Computed values

* tetragonal ScRuCo2C in P4/mmm, (001) in-plane biaxial strain of +2%, no out-of-plane cell relaxation: DFT-HSE06 net moment 0.53 μB per atom
* rhombohedral Al4BNSb4 in R3m: DFT-r2SCAN volume 23.0 Å³ per atom
* monoclinic Pb2ZnS3 in C2/m: DFT-PBEsol elastic Debye temperature 198.6 K
* tetragonal Fr2RbBiH5F in I4mm: DFT-HSE06 volume 24.9 Å³ per atom
* MnAl in Pm-3m: DFT (LDA) net moment 0.90 μB per atom
* Mo4V2C3 in P31m: DFT-HSE06 bulk modulus 288 GPa
* hexagonal NiO2 in P6_3mc, -0.75% (0001) biaxial strain: HSE06+D3 lowest optical phonon at the zone centre (negative if imaginary) 18.46 cm⁻¹
* Co3PtGeSi3 in R3: r2SCAN+rVV10 density of states within about 0.2 eV of the Fermi level 0.438 states/eV per atom
* tetragonal Ti2Ag in I4/mmm, uniaxial [100] strain of +2%: DFT-HSE06 lowest optical phonon at the zone centre (negative if imaginary) 132.8 cm⁻¹
* rhombohedral PdAu2Zn2 in R-3m, P = 6 GPa: MS0 density of states within about 0.2 eV of the Fermi level 0.200 states/eV per atom
* rhombohedral Hf2Mn3Ir in R-3m, -2% (11-20) biaxial strain: HSEsol (remark: not the ground state) volume 15.9 Å³ per atom
* monoclinic Ga3AlAsP3 in Pm: r2SCAN+SOC volume 20.9 Å³ per atom
* rhombohedral Gd3GaO6 in R3: AM05+U+SOC (remark: doubtful: it includes the strain energy of another functional's geometry) energy of mixing from Ga2O3 and Gd2O3 in the R-3c structure 63.34 meV/atom
* rhombohedral ordered Bi2Se0.5Te2.5 in R-3m, uniaxial [1-100] strain of +1.6%: DFT-r2SCAN calculated smallest direct gap 0.485 eV
* hexagonal YNiRh in P-6m2: DFT-PBEsol energy of formation -0.49 eV per atom
* tetragonal MoNi3Al2 in P4/mmm: optPBE-vdW density of states within about 0.4 eV of the Fermi level 0.700 states/eV per atom